Calculated properties

We ran DFT-PBEsol on the (001) surface of GeSiO4 in C2 (12.7 Å film) and found that its nearest-neighbor distance averaged over all atoms is 1.658 Å, its height difference between the highest and lowest nuclei in the film is 12.61 Å and its smallest interatomic separation is 1.628 Å.

When a 2D sheet of ordered GaSe$_{0.25}$S$_{0.75}$ in Cm (3 layers) is calculated with r2SCAN+D3(BJ), the nearest-neighbor distance averaged over all atoms is 2.347 Å, the thickness between the outermost atoms is 20.35 Å and the avg. interlayer spacing is 7.817 Å.

We ran DFT-PBE on the (010) surface of CuTe2Br in P21/c (4.8 Å film) and found that its nearest-neighbor distance averaged over all atoms is 2.478 Å, its height difference between the highest and lowest nuclei in the film is 4.422 Å and its smallest interatomic separation is 2.346 Å.

We ran DFT-PBEsol on the (11$\bar{2}$0) face of cadmium germanium phosphide (CdGeP$_2$) in R3m (4.0 Å film) and found that its nearest-neighbor distance averaged over all atoms is 2.303 Å, its height difference between the highest and lowest nuclei in the film is 2.954 Å and its smallest interatomic separation is 2.233 Å.

When a film, in (100) orientation, of tantalum arsenide (TaAs) (about 9 Å thick, with P for the outermost As) is calculated with DFT-PBE, the nearest-neighbor distance averaged over all atoms is 2.524 Å, the thickness between the outermost atoms is 6.888 Å and the distance from a substituent to the closest unsubstituted atom of the slab is 2.439 Å.

When the (10$\bar{1}$0) face of hexagonal nickel antimonide (10.2 Å film) is calculated with DFT-PBEsol, the nearest-neighbor distance averaged over all atoms is 2.519 Å, the height difference between the highest and lowest nuclei in the film is 8.761 Å and the smallest interatomic separation is 2.473 Å.

When the (11$\bar{2}$0) face of cadmium mercury zinc sulfide (CdHgZn$_3$S$_5$) in R3m (7.8 Å film) is calculated with DFT-PBEsol, the nearest-neighbor distance averaged over all atoms is 2.335 Å, the height difference between the highest and lowest nuclei in the film is 6.861 Å and the smallest interatomic separation is 2.249 Å.

We ran DFT-PBE on the (010) face of ordered Zr$_{0.5}$Ti$_{0.5}$O$_2$ in P2$_1$2$_1$2 (5.1 Å film) and found that its nearest-neighbor distance averaged over all atoms is 1.875 Å, its height difference between the highest and lowest nuclei in the film is 4.162 Å and its smallest interatomic separation is 1.809 Å.

When the (100) face of titanium iridium silicide (TiIrSi$_2$) in P2$_1$/m (9.2 Å film) is calculated with DFT-PBEsol, the nearest-neighbor distance averaged over all atoms is 2.426 Å, the height difference between the highest and lowest nuclei in the film is 7.264 Å and the smallest interatomic separation is 2.350 Å.

We ran PBE+D3(BJ) on a 2D sheet of CuC$_2$N$_2$S$_2$ in P$\bar{1}$ (1 layer) (remark: not the ground state) and found that its nearest-neighbor distance averaged over all atoms is 1.407 Å, its thickness between the outermost atoms is 3.465 Å, its lattice constant a is 3.840 Å and its b is 5.472 Å.

We ran DFT-PBE on the (001) face of technetium (Tc) in Fm$\bar{3}$m (7.7 Å film) and found that its nearest-neighbor distance averaged over all atoms is 2.636 Å, its height difference between the highest and lowest nuclei in the film is 5.587 Å and its smallest interatomic separation is 2.636 Å.

We ran DFT-PBEsol on the (010) face of ruthenium vanadium oxide (RuVO$_4$) in P2$_1$/c (4.8 Å film) and found that its nearest-neighbor distance averaged over all atoms is 1.801 Å, its height difference between the highest and lowest nuclei in the film is 3.818 Å and its smallest interatomic separation is 1.702 Å.

We ran DFT-PBE on the (010) face of ordered NbAs$_{0.5}$P$_{0.5}$ in Pc (9.6 Å film) and found that its nearest-neighbor distance averaged over all atoms is 2.516 Å, its height difference between the highest and lowest nuclei in the film is 8.811 Å and its smallest interatomic separation is 2.397 Å.

When the (0001) surface of Ag3Cd in P63/mmc (7.1 Å film) is calculated with DFT-PBEsol, the nearest-neighbor distance averaged over all atoms is 2.896 Å, the height difference between the highest and lowest nuclei in the film is 5.054 Å and the smallest interatomic separation is 2.892 Å.

We ran DFT-PBEsol on the (001) surface of Ti7C2N5 in C2/m (13.2 Å film) and found that its nearest-neighbor distance averaged over all atoms is 2.030 Å, its height difference between the highest and lowest nuclei in the film is 12.22 Å and its smallest interatomic separation is 1.927 Å.

We ran DFT-PBEsol on the (001) face of intermetallic MgPb in Pmma (10.7 Å film) and found that its nearest-neighbor distance averaged over all atoms is 3.149 Å, its height difference between the highest and lowest nuclei in the film is 7.928 Å and its smallest interatomic separation is 3.125 Å.

We ran DFT-PBEsol on the (100) face of intermetallic Nb$_5$V$_2$ in C2/m (4.6 Å film) and found that its nearest-neighbor distance averaged over all atoms is 2.453 Å, its height difference between the highest and lowest nuclei in the film is 3.491 Å and its smallest interatomic separation is 2.341 Å.

When a 2D sheet of GeBi$_2$Te$_4$ in R$\bar{3}$m (2 layers) is calculated with rev-vdW-DF2, the nearest-neighbor distance averaged over all atoms is 3.041 Å, the thickness between the outermost atoms is 24.98 Å and the avg. interlayer spacing is 13.93 Å.

We ran DFT-PBEsol on the (11$\bar{2}$0) face of platinum cobalt oxide (PtCoO$_2$) in R$\bar{3}$m (5.6 Å film) and found that its nearest-neighbor distance averaged over all atoms is 1.875 Å, its height difference between the highest and lowest nuclei in the film is 4.184 Å and its smallest interatomic separation is 1.836 Å.

When the (10$\bar{1}$0) face of hexagonal close-packed lead (9.0 Å film) is calculated with DFT-PBEsol, the nearest-neighbor distance averaged over all atoms is 3.355 Å, the height difference between the highest and lowest nuclei in the film is 6.598 Å and the smallest interatomic separation is 3.333 Å.

We ran DFT (LDA) on the (100) face of iron gallium arsenide (Fe$_2$GaAs) in P2$_1$ (4.5 Å film) (remark: doubtful) and found that its nearest-neighbor distance averaged over all atoms is 2.272 Å, its height difference between the highest and lowest nuclei in the film is 3.134 Å and its smallest interatomic separation is 2.228 Å.

We ran DFT-PBEsol on the (100) face of europium rhodium arsenide (EuRh$_2$As$_2$) in I4/mmm (4.0 Å film) and found that its nearest-neighbor distance averaged over all atoms is 2.480 Å, its height difference between the highest and lowest nuclei in the film is 3.386 Å and its smallest interatomic separation is 2.354 Å.

We ran DFT-PBE on the (001) face of aluminum scandium nitride (AlSc$_2$N$_3$) in Immm (9.2 Å film) and found that its nearest-neighbor distance averaged over all atoms is 2.062 Å, its height difference between the highest and lowest nuclei in the film is 7.459 Å and its smallest interatomic separation is 1.963 Å.

We ran DFT-PBEsol on the (010) face of ordered Hf$_{0.5}$Ti$_{0.5}$Si in P2$_1$/m (5.5 Å film) and found that its nearest-neighbor distance averaged over all atoms is 2.484 Å, its height difference between the highest and lowest nuclei in the film is 3.934 Å and its smallest interatomic separation is 2.383 Å.